Computed values

Within r2SCAN meta-GGA, Ga2Y4O9 (P2_1/c) (absolute temperature 600 K) is found to have a lattice thermal conductivity of 1.7 W/(m K), an isotopically pure lattice thermal conductivity of 1.7 W/(m K), a lattice thermal conductivity in 100 nm grains of 1.5 W/(m K), a lattice thermal diffusivity of 0.62 mm²/s, an isochoric heat capacity of 2.78 MJ/(m³ K) and a heat capacity weighted anharmonic linewidth percent of frequency of 7.2. Within r2SCAN+U, FeLa2SbO7 (Imma) (absolute temperature 300 K) is found to have a lattice thermal conductivity of 2.8 W/(m K), an isotopically pure lattice thermal conductivity of 2.8 W/(m K), a lattice thermal conductivity in 100 nm grains of 2.2 W/(m K), a lattice thermal diffusivity of 1.1 mm²/s, an isochoric heat capacity of 2.46 MJ/(m³ K) and a heat capacity weighted anharmonic linewidth percent of frequency of 3.7. Within r2SCAN+U, CaMnRuO6 (P312) (at 300 K) (remark: metallic, and in good metals electrons carry most of the heat; the lattice part leaves out scattering by electrons, so may be too high) is found to have a lattice thermal conductivity of 5.3 W/(m K), an isotopically pure lattice thermal conductivity of 5.3 W/(m K), a lattice thermal conductivity in 100 nm grains of 3.9 W/(m K), a lattice thermal diffusivity of 2.0 mm²/s, an isochoric heat capacity of 2.59 MJ/(m³ K) and a heat capacity weighted anharmonic linewidth percent of frequency of 2.2. Within r2SCAN meta-GGA, UPbO4 (Pbcm) (absolute temperature 300 K) is found to have a lattice thermal conductivity of 1.6 W/(m K), an isotopically pure lattice thermal conductivity of 1.6 W/(m K), a lattice thermal conductivity in 100 nm grains of 1.5 W/(m K), a lattice thermal diffusivity of 0.69 mm²/s, an isochoric heat capacity of 2.29 MJ/(m³ K) and a heat capacity weighted anharmonic linewidth percent of frequency of 4.4.